Calculated properties

* one Cs atom on free-standing graphene with a six-atom hole (one ring), where it lands: r2SCAN+rVV10 electrons lost by Cs according to Bader charge analysis 0.84 e, Hirshfeld spin moment of Cs 0.02 Bohr magnetons, total spin moment M_tot 1 Bohr magnetons, nearest-neighbour Cs–C distance 3.15 angstrom
* one Cs atom on free-standing monolayer h-BN with a 21.8° tilt boundary of pentagons and heptagons, with B-B bonds, where it lands from below: r2SCAN+rVV10 electrons lost by Cs according to Bader charge analysis 0.82 e, Hirshfeld spin moment of Cs 0.11 Bohr magnetons, total spin moment M_tot 1 Bohr magnetons, nearest-neighbour Cs–B distance 3.04 angstrom, nearest-neighbour Cs–N distance 3.26 angstrom